First-principles data

Formula; Symmetry; Case; Theory; Change in volume [%]
rhombohedral ordered Ga0.5Al0.5P; R3m; P = 3 GPa; DFT (PBEsol); -3.207
Ti2InN MAX phase; -; P = 12 GPa; DFT (PBEsol); -6.562
hexagonal zinc telluride (ZnTe); P63mc; P = 2 GPa; DFT (PBEsol); -3.554
hexagonal ordered Sc0.25Ga0.75N; P-6m2; P = 3 GPa; DFT (PBE); -1.891
tetragonal Sr2RuSnO6; P4/mmm; P = 5 GPa; r2SCAN meta-GGA; -2.669
hcp Zn; P63/mmc; at 8 GPa; DFT (PBEsol); -7.125
trigonal ordered AlTe0.5Se0.25S0.25; P3m1; P = 1 GPa; PBE+D3(BJ); -3.180
WMoO2S2; P-6m2; at 6 GPa; PBE+D3(BJ); -7.146